a (100)-oriented Ag5 Cu3 surface [#107] (7.9 Å thick layer) was studied in WC, where its work function equals 4.2 eV. Within r²SCAN, a (101)-oriented Au1 In4 Rh1 surface [#123] (14.8 Å thick layer) is found to have a work function of 4.2 eV.